DFT results

We ran hybrid DFT (HSE06) on a neutral missing Ge atom (site 1 of 4) in Ge3C2 (I-4m2) (50-atom cell, Ge-rich) (remark: doubtful: it includes the strain energy of another functional's geometry) and found that its defect formation energy is 5.45 eV.
When a neutral Bi vacancy (site 2 of 3) in Ba5Bi3O (Fmmm) (36-atom cell, from the pure elements) is calculated with r2SCAN+D3(BJ), the defect formation energy is 2.31 eV.
When a neutral Cd-on-Zn antisite (site 3 of 3) in Cd3Hg2Zn3S8 (P3m1) (48-atom cell, from the pure elements) is calculated with MACE-MPA-0 (machine-learned potential), the defect formation energy is 0.15 eV.
When a neutral Sb-on-Te antisite (site 2 of 3) in a sheet of ordered Sb2S0.5Te2.5 (40-atom cell, from the pure elements) is calculated with hybrid DFT (HSE06) (remark: doubtful: it includes the strain energy of another functional's geometry), the defect formation energy is 0.94 eV.
We ran DFT (r2SCAN) on a neutral missing Cs atom in cesium zirconate (Cmcm) (36-atom cell, from the pure elements) (remark: doubtful: it includes the strain energy of another functional's geometry) and found that its defect formation energy is 3.84 eV.
When a neutral missing O atom in Y4In2O (I4/mmm) (35-atom cell, from the pure elements) is calculated with DFT (r2SCAN), the defect formation energy is 6.48 eV.
When a neutral Ag-on-Cu antisite in Ba4Ag3Cu (Pmm2) (32-atom cell, from the pure elements) is calculated with PET-MAD-S 1.6 (machine-learned potential), the defect formation energy is -0.66 eV.
We ran hybrid DFT (HSE06) on a neutral missing B atom in Ta2NbB6 (P-31m) (27-atom cell, from the pure elements) (remark: doubtful: it includes the strain energy of another functional's geometry) and found that its defect formation energy is -0.22 eV.
We ran DFT (r2SCAN) on a neutral missing P atom (4-fold site) in Y2Ni4CuP3 (P-4m2) (40-atom cell, from the pure elements) and found that its defect formation energy is 3.77 eV.
When a neutral Mn-on-vanadium antisite in YMnVSi2 (I-4m2) (25-atom cell, from the pure elements) is calculated with DFT (r2SCAN) (remark: doubtful), the defect formation energy is 0.06 eV.
We ran r2SCAN+D3(BJ)-ATM on a neutral missing Si atom (site 1 of 2) in In2SiO5 (P-1) (32-atom cell, from the pure elements) and found that its defect formation energy is 15.15 eV.
We ran PET-OMat-S (machine-learned potential) on a neutral Ni vacancy (site 2 of 2) in Ni4Cu3 (I4/mmm) (35-atom cell, Cu-rich) and found that its defect formation energy is 1.41 eV.